Calculated properties

[binary-encounter-Bethe (BEB) theory on Hartree-Fock orbitals with an ωB97M-V threshold] gaseous SnBr2, name: tin dibromide (remark: not checked against measurements): peak electron-impact TICS = 12.2 Å², electron energy at the ionization cross section maximum = 57 eV
[CCSD(T)//PBE0-D3(BJ)] gas-phase reaction PPh3 → PPh2 + Ph (remark: not checked against measurements): ΔH_diss(298 K) of the bond = 339.5 kJ mol⁻¹
[RPBE//rev-vdW-DF2] the reaction Rh(CH2CHCH2)3* → Rh(CH2CHCH2)2(CH2CHCH)* + H* on Al/Rh-terminated RhAl(110) (remark: this method puts whole depositions too far uphill): ΔE_rxn (species adsorbed separately) = -0.46 eV
[ωB97M-V/C-PCM//B3LYP-D4] the aqueous cleavage of the Si-H bond of Si(GeH3)(OH)2-H (a cluster model of SiGe) by HF2⁻, 3 further explicit waters, etchant at 1 mol/L, associative path (remark: this method missed its lab check): ΔG of the reactant complex vs. separated reactants (25 °C) = 11.0 kJ mol⁻¹, Gibbs energy change at 25 °C on going from the separated reactants to transition state 1 (Si-F formation accompanied by 2 H transfers) = 53.6 kJ mol⁻¹, Gibbs free energy of the intermediate (adduct) relative to the separated reactants at 25 °C = 20.9 kJ mol⁻¹, ΔG‡ of TS2 (Si–H scission with H transfer, 25 °C) measured from the separated reactants = 54.0 kJ mol⁻¹, free energy of the product complex with respect to the isolated reactants at 25 °C = -85.3 kJ mol⁻¹
[DD-r²SCAN] low quartz (SiO2), F-As pair (F(i)–As(Si)), ground-state structure at each charge state q (remark: not checked against measurements): ΔV_rel (q = +1, EF = EV) = 5.9 Å^3, ΔV_rel (q = +1, EF = EC) = 26.6 Å^3
[rev-vdW-DF2] SiBrCl3_ads → SiBrCl2_ads + Cl_ads on silicon-terminated Mo5Si3(110) (remark: not checked against measurements): ΔE_rxn (species adsorbed separately) = -1.65 eV
[LAK on r²SCAN geometries] InGaZnO4 in the R3m structure with 11.1% Ca occupancy of the Zn positions (dopant density 1.4×10²¹ cm⁻³), host crystal with unmixed Ga and Zn layers at its undoped r2SCAN lattice constants, regularly spaced neutral dopants, without spin-orbit effects (remark: not checked against measurements): impurity scattering potential for electrons (rms matrix element times cell volume) at q = 0.73 Å⁻¹ and 1.51 eV from the conduction band edge = 21 eV Å³
[r²SCAN] amorphous In-Zn mixed oxide with a molar In-to-Zn ratio of 1:1, Zn atom (bonded to 4 O; 3.55 Å from the defect) at an O vacancy (charge 0; the missing O was bonded to 1 In and 3 Zn; nearest metals In at 1.5 Å, Zn at 1.7 Å, Zn at 2.4 Å, Zn at 2.4 Å and In at 3.4 Å) (remark: such values missed their lab check; a learned potential made the glass): ⁶⁷Zn C_Q = 20.5 MHz, asymmetry parameter of the nuclear quadrupole interaction = 0.82
[HSE06 ΔSCF on r²SCAN geometries] HfZrO4 (Pc), vacancy-W pair (V(Zr)–W(Hf)), polar orthorhombic phase, Hf and Zr in alternate (001) planes, charge -2, atom: O with 1 W at 1.78 Å and 1 Zr at 2.25 Å, 1.8 Å from the defect (remark: such values missed their lab check): O 1s core-level shift relative to the same site in the perfect crystal = 0.52 eV, O 1s core-level shift with respect to the site-averaged pristine bulk value = 0.28 eV
[r²SCAN] wurtzite GaN, Ga-site Os (Os(Ga)), total spin moment of 0 μB in the +1 charge state and 1 μB in the 0 charge state (remark: one charge would lose its carrier to a band; such energies were too low in their lab check): vertical photoionisation energy for electron release from charge state 0 = 0.64 eV, vertical photoluminescence energy for hole capture at charge 0 = 1.72 eV
[HSE] beta-Si3N4, N-site P (P(N)), charge -1, spin 1/2, on the N site with 3 Si at a mean 1.74 Å, about C1 symmetry, nucleus: Si with 4 N at 1.72 to 1.80 Å and 1 Si at 2.45 Å, 2.45 Å from the atom with the most spin (remark: this charge is never the stable one; the isotropic part lacks core polarization): eigenvalue of A(²⁹Si) closest to zero = -18.1 MHz, middle principal silicon-29 HFC value by magnitude = -18.3 MHz, ²⁹Si A-tensor eigenvalue of greatest magnitude = -70.3 MHz
[r²SCAN] Nb4N3 (I4/mmm), Ru on N's site, the lowest of the inequivalent sites, rich limits set by the pure elements or spontaneous vacancies, ignoring other compounds (remark: not checked against measurements): Ru impurity formation energy in the Nb-rich limit, referenced to bulk Ru = 4.86 eV, Ru impurity formation energy in the N-rich limit, referenced to bulk Ru = 7.03 eV
[optB88-vdW//rev-vdW-DF2] SiH2I2 adsorbed on the Si-terminated CoSi2(111) surface precovered with 16.1 Si atoms/nm², supercell area of 1.12 nm² (remark: the same calculation in rev-vdW-DF2 missed its lab check on clean surfaces): energy of adsorption (negative = exothermic) = -0.62 eV, ΔE_ads relative to the clean surface (positive = weaker adsorption) = 0.01 eV
[r²SCAN] θ-Al2O3 (C2/m), interstitial H next to interstitial H, charge 0, Cs symmetry, local vibrational mode: the 5th highest of 5, a rattling of H2 mixed with its rotation, which is far from harmonic (remark: may lie within the host's longitudinal optical band): harmonic frequency ω = 983 cm^-1
[DD-PBE0 on HSE06 geometries] monoclinic HfO2 (P2_1/c), N-Mg pair (N(O)–Mg(Hf)), charge +2, spin 1/2, on the O site with 3 Hf at a mean 2.08 Å, about C1 symmetry, nucleus: Hf with 6 O at 2.00 to 2.26 Å and 1 N at 2.61 Å, 2.61 Å from the atom with the most spin: net spin within the atom's Voronoi cell = 0.022 electrons
[transition-state theory on PBE0-D3(BJ) on r²SCAN+rVV10 geometries] hydrogenated amorphous silicon carbonitride (a-SiCN:H, 21 at.% H, Si46N32C26H28 cell), one H2O molecule (remark: not checked against measurements; the glass is a bond-switching model; may hold only below about 10^1 Pa; for the intact gas, which may also react with the glass; may be too low, as a cell with no path isn't counted; uncertain by an order of magnitude or more; a real film may be far more permeable; in some cells a lower path may be missing): lg P at 25 °C (permeability P in mol/(m·s·Pa), dilute permeant, median over 4 cells) = -31.7